Formula  Space group  Case  Theory  Remark  Result
diamond-cubic Ge  Fd-3m  vacancy of Ge, at the measured lattice, charge -3, spin 1/2, about C1 symmetry, nucleus: Ge with 3 Ge at 2.49 to 2.54 Å, 3.19 Å from the atom with the most spin  DD-PBE0 on HSE06 geometries  probably depends on the cell's size; sensitive to the k-mesh; the isotropic part lacks core polarization  isotropic ⁷³Ge hyperfine coupling a -110 MHz; axial ⁷³Ge hyperfine coupling b (A∥ = a + 2b) -3.72 MHz
CF3 adsorbate on a clean RuAl(110) substrate  -  non-dissociative adsorption, θ = 1.00 nm⁻²  vdW-DF2  at best metastable, as a reacted form is lower in r2SCAN+rVV10  shortest bond from adsorbate C to surface Ru 2.16 Å
GaN  #186  Mg substituting for Ga at a c-type threading screw dislocation (TSD), [0001] Burgers vector, [0001] line, energetically preferred core among those found, defect–defect distance along the line 10.4 Å  dielectric-dependent r2SCAN hybrid on r2SCAN geometries  the same calculation in r2SCAN missed its lab check in Si  binding energy to the dislocation (positive if they attract, Fermi level at mid-gap, charge 0 at the core and -1 in the bulk) 0.83 eV
a-SiO2 slab with 4.1 surface OH per nm²  -  reaction O-[C3H9Si]* + Ru(acac)2(CO)2 → O-Ru(acac)(CO)2* + [C3H9Si]acac (Ru(acac)2(CO)2 = bis(acetylacetonato)dicarbonylruthenium) at a full inhibitor layer of (dimethylamino)trimethylsilane (bound by SiMe3(NMe2) + H* → SiC3H9* + C2H7N; 2.8 per nm²), less one molecule per cell,, A = 1.45 nm² per cell  ωB97M-V//r2SCAN+rVV10  not checked against measurements; a higher saddle may lie on the way; crowded by its periodic images; one patch of a glass that a learned potential made; the slab has a lower form  activation barrier (from the adsorbed state) 2.81 eV
wurtzite AlN alloyed with Sc at 41.7% of the cation sites  -  (0001) film with εxx = εyy = +2% in the film plane, one Al28Sc20N48 SQS supercell, all dipoles reversed together via the layered hexagonal structure  DFT (LDA)  -  spontaneous polarization (half the charge switched along c) 66.6 μC/cm²
gaseous AlMe3(py)  -  name: trimethyl(pyridine)aluminium  binary-encounter-Bethe (BEB) theory on Hartree-Fock orbitals with an ωB97M-V threshold  not checked against measurements  peak total electron-impact ionization cross section 24.0 Å²; electron energy at the peak of the ionization cross section 72 eV
metal-ferroelectric-metal stack of (111)-oriented Pca2_1 HfO2 and V-terminated VN(111) at zero bias  -  6 cation monolayers, rocksalt VN epitaxially strained to the ferroelectric, atomically sharp interfaces, monodomain, P referenced to the Fm-3m fluorite phase  RPBE on r2SCAN+rVV10 geometries  the same calculation in r2SCAN+rVV10 missed its lab check; the electrode is strained by up to 7.3%; an electrode reconstructed; includes any change in the interface's bonding  change in the electron barrier on polarization switching (pointing away from the electrode minus toward it) -0.15 eV
reaction SiCl2F(a) → SiCl2(a) + F(a) on δ-Ni2Si(100), Ni termination, b < a < c axis convention  -  -  rev-vdW-DF2  not checked against measurements  reaction energy (each species adsorbed separately) 0.59 eV
m-ZrO2  -  Si–N defect pair (SiZr–NO), charge +3, at a 3-fold site of O, C1 symmetry, local vibrational mode: the only one  RPBE at r2SCAN's lattice  its lab check passed, but had no case like this  harmonic wavenumber 981 cm-1
Ir(100) + 0.9 H/nm² (adsorbed on the bare surface)  -  surface area of 1.18 nm² per cell  RPBE//r2SCAN+rVV10  r2SCAN+rVV10 missed its lab check on level shifts  work function 5.40 eV; change in work function from the unmodified surface 0.00 eV
amorphous InGaZnO4  -  O atom (bonded to 1 In, 1 Ga and 2 Zn; 2.67 Å from the defect) at an O vacancy (charge +2; the missing O was bonded to 2 In and 2 Ga; nearest metals Ga at 2.2 Å, In at 2.3 Å, Ga at 2.3 Å, In at 2.7 Å and Zn at 3.0 Å)  DFT (r2SCAN)  such values missed their lab check; a learned potential made the glass; includes a lasting rearrangement of the glass; the sign means little, as η is near 1  quadrupole coupling C_Q of ¹⁷O 2.67 MHz; field-gradient asymmetry η 0.95
monoclinic HfO2  -  Fe on the Hf site (FeHf), charge 0, spin 2, about C1 symmetry, nucleus: O with 1 Fe at 2.02 Å and 2 Hf at 2.06 to 2.12 Å, 2.02 Å from the atom with the most spin  PBEsol on HSE06 geometries  the ground state is unsure  isotropic ¹⁷O hyperfine coupling a -18.2 MHz; axial ¹⁷O hyperfine coupling b (A∥ = a + 2b) -3.36 MHz; quadrupole coupling eQVzz/h of ¹⁷O -2.34 MHz; net spin on the atom (in its Voronoi cell) 0.198 electrons